Simulation summary

Within rVV10, Ru_Ca in rock-salt CaO (Fm-3m) (1 out of 16) is found to have a theoretical widest band gap in the vicinity of the Fermi level of 1.663 eV and a theoretical occupied-unoccupied gap of 1.663 eV. In the lab, undoped CaO (Fm-3m) shows a band gap of 7.0 eV. Hg_Ga (site 2 of 3) in Al5 As7 Ga3 Sb1 (Cm) (1 out of 6) was studied in DFT-PBEsol, where its theoretical widest band gap in the vicinity of the Fermi level equals 0.545 eV and its theoretical occupied-unoccupied gap equals 0.000 eV. Within DD-r2SCANH, Ca1 Ge1 O8 P2 (C2/c) is found to have a theoretical widest band gap in the vicinity of the Fermi level of 8.703 eV and a theoretical occupied-unoccupied gap of 8.703 eV. Within GW (G₀W₀@r2SCAN), Rh_Ge in LiNbO3-type ZnGeO3 (1 out of 8) is found to have a theoretical widest band gap in the vicinity of the Fermi level of 1.648 eV and a theoretical occupied-unoccupied gap of 1.312 eV. Vac_Se^× in a sheet of In1 Sb1 Se1 Te2 (cell size N_atoms = 35) was studied in HSEsol, where its theoretical widest band gap in the vicinity of the Fermi level equals 0.935 eV and its theoretical occupied-unoccupied gap equals 0.935 eV. Al_Si in Hg4 Se6 Si1 (Cc) (1 out of 4) was studied in DFT-HSE06, where its theoretical widest band gap in the vicinity of the Fermi level equals 0.654 eV. N8 Sc7 Y1 (Pmmm) was studied in PBE0, where its theoretical widest band gap in the vicinity of the Fermi level equals 1.584 eV and its theoretical occupied-unoccupied gap equals 1.584 eV. Within ωB97X, CdHg2S3 (Cc) is found to have a theoretical widest band gap in the vicinity of the Fermi level of 5.503 eV and a theoretical occupied-unoccupied gap of 5.503 eV. CaSiO3-walstromite was studied in DFT-HSE06, where its theoretical widest band gap in the vicinity of the Fermi level equals 6.554 eV and its theoretical occupied-unoccupied gap equals 6.554 eV. Within HSE06+D3(BJ), As_S (site 4 of 6) in Hf1 S3 Se1 Sn1 (P3m1) (1 out of 18) (remark: doubtful: a hybrid seldom loses a moment, so this one has probably kept a false state from its start) is found to have a theoretical widest band gap in the vicinity of the Fermi level of 1.266 eV, a theoretical occupied-unoccupied gap of 0.000 eV, a total spin magnetic moment of the cell of 0.000 Bohr magnetons and a maximum spin magnetic moment on a single atom of 0.000 Bohr magnetons. Within HSEsol, P_O (site 3 of 3) in Cu1 O3 Ti1 (P-1) (1 out of 18) (remark: doubtful) is found to have a theoretical widest band gap in the vicinity of the Fermi level of 1.194 eV. Sn_Ti (site 1 of 2) in La2 O9 Si1 Ti2 (C2/m) (1 out of 4) was studied in PBE0-1/3, where its theoretical widest band gap in the vicinity of the Fermi level equals 6.324 eV and its theoretical occupied-unoccupied gap equals 6.324 eV. Within revPBE0, Sr_K in B2 K2 O6 Zr1 (R-3m) (1 out of 8) is found to have a theoretical widest band gap in the vicinity of the Fermi level of 4.500 eV, a theoretical occupied-unoccupied gap of 1.655 eV, a total spin magnetic moment of the cell of 1 Bohr magnetons and a maximum spin magnetic moment on a single atom of 0.506 Bohr magnetons. Within DFT (LDA), Al2BiSbO8 (Cmmm) is found to have a theoretical widest band gap in the vicinity of the Fermi level of 0.919 eV and a theoretical occupied-unoccupied gap of 0.211 eV. Bi_Zn in Mg2 O3 Zn1 (P-3m1) (1 out of 4) was studied in DFT-r2SCAN, where its theoretical widest band gap in the vicinity of the Fermi level equals 2.761 eV and its theoretical occupied-unoccupied gap equals 0.000 eV. Sb2 Zn1 (P43212) was studied in DFT-HSE06, where its theoretical widest band gap in the vicinity of the Fermi level equals 1.357 eV and its theoretical occupied-unoccupied gap equals 1.357 eV.